First-principles data

PBEsol predicts that Mo2RhNi8 intermetallic in C2/m has a formation energy of -0.08 eV per atom.
r2SCAN gives BaAuZn2Pb in I4mm a formation energy of -0.45 eV per atom.
r2SCAN predicts that AlB6P7 in R3 has a formation energy of -0.40 eV per atom.
MACE-MPA-0 (machine-learned potential) predicts that the vanadium tungsten chromium nitride V4WCr3N4 in Amm2 has a formation energy of -0.72 eV per atom.
r2SCAN gives Mn2PtPdNi4 in Pmm2 a formation energy of -0.29 eV per atom.
PET-OMat-S (machine-learned potential) predicts that Cs2InCrBr6 in Fm-3m (remark: not the ground state) has a formation energy of -1.35 eV per atom.
r2SCAN+D4 gives Al4In2PSb5 in P3m1 a formation energy of -0.20 eV per atom.
PBEsol gives MgCdHg2S4 in R3m a formation energy of -0.59 eV per atom.
HSE06 gives Hf4STe in P-6m2 (ordered P-6m2 structure with 50% unlike-atom pairs) (remark: doubtful: it includes the strain energy of another functional's geometry) a formation energy of -0.80 eV per atom.
r2SCAN predicts that Ta4NbMo5 intermetallic in P4/mmm has a formation energy of -0.18 eV per atom.
rSCAN predicts that NaCoRhF6 in P312 (remark: doubtful: it includes the strain energy of another functional's geometry) has a formation energy of -2.19 eV per atom.
PBEsol gives Sr2VNbO6 in C2/m (spins ferromagnetic) a formation energy of -2.93 eV per atom.
RPA@r2SCAN gives GeO4Zr in I-4m2 a formation energy of -2.61 eV per atom.
r2SCAN gives Zr4Ag3Pt5Sn4 in P-43m a formation energy of -0.58 eV per atom.
PET-OMat-S (machine-learned potential) gives the strontium tin selenide SrSnSe2 in Pmc2_1 a formation energy of -1.25 eV per atom.
HSE06 predicts that the manganese ruthenium germanide Mn4RuGe in Cmmm (remark: doubtful) has a formation energy of 0.00 eV per atom.